Computed values

## Cr3Ru (space group P4/mmm, No. 123)
TM results
remark: doubtful
average DOS within approximately ±0.2 eV of the Fermi level: 0.831 states/eV per atom
Fermi velocity averaged over the Fermi surface: 2.909 10⁵ m/s
spin polarisation near the Fermi level: 51.51 %
highest spin moment of any atom: 1.690 μB

## Cu3O (space group P-31m, No. 162)
PBEsol results
E_form: -0.21 eV atom⁻¹

## Ca2Ti2S3O3 (space group Fmm2, No. 42)
HSE06 results
mean separation ⟨d⟩ between sulfur and its 2 closest neighbors: 2.452 Å

## SrCu2GeS4 (space group P3_221, No. 154), neutral H_i, 24-atom supercell, referenced to the pure elements
PET-OMat-S+D3(BJ) (machine-learned potential) results
ΔE_f: 0.70 eV

## AuNi3In (space group C2/m, No. 12)
TM results
average DOS within approximately ±0.4 eV of the Fermi level: 1.038 states/eV per atom

## YScTe (space group P4/nmm, No. 129)
r2SCAN results
a-axis lattice constant: 4.244 Å
cell parameter along the c axis: 8.356 Å
crystal density: 5.769 g cm⁻³
avg. NN distance r_NN: 3.051 Å
shortest interatomic distance: 3.001 Å

## HfZr3Nb2V2N8 (space group P1)
MACE-MPA-0 (machine-learned potential) results
mixing energy relative to Hf2NbVN4 and Zr2NbVN4 in the Cm structure: 0.054 meV/atom

## BaSr2Zn4 (space group Immm, No. 71)
PBEsol results
average DOS within approximately ±0.2 eV of the Fermi level: 0.818 states/eV per atom
shear modulus (VRH average): 10.41 GPa
VRH Young's modulus: 27.85 GPa
Poisson's ratio (Voigt–Reuss–Hill average): 0.338
longitudinal wave speed c_L in a polycrystal: 2.989 km s⁻¹
speed of sound (shear waves, polycrystal): 1.479 km s⁻¹

## Y2MnSe4 (space group I4_1/amd, No. 141)
HSE06 results
computed widest DOS gap near the Fermi level E_F: 1.665 eV
computed energy gap between occupied and unoccupied states: 1.665 eV
highest spin moment of any atom: 4.599 μB

## YCuSi (space group P4/nmm), neutral Cu vacancy, 24-atom cell
r²SCAN+SOC results
average DOS within approximately ±0.4 eV of the Fermi level: 0.333 states/eV per atom

## BaMgZnGa2 (space group I-4m2, No. 119)
PBEsol results
B_0: 47 GPa

## LaPtPdAl2 (space group P4/nmm, No. 129), (100) surface, 6.5 Å thick layer
HSE12s results
work function Φ: 3.76 eV

## K2CaBr4 (space group C2/m, No. 12), (100) surface, 18.3 Å thick layer
PBEsol results
electron affinity: 1.75 eV

## In2BPAs2 (space group Imm2, No. 44), (010) surface, 7.8 Å thick layer
PBEsol results
work function Φ: 4.57 eV

## PdAu3Cu2In3 (space group P-62m), (10-10) surface, 19.8 Å film
r2SCAN results
avg. NN distance r_NN: 2.719 Å
film thickness measured between the outermost atomic centers: 17.92 Å
shortest interatomic distance: 2.665 Å

## β-molybdenum disilicide (space group P6_222, No. 180), Nb_Si, 1 in every 18 substituted
rev-vdW-DF2 results
computed energy gap between occupied and unoccupied states: 0.000 eV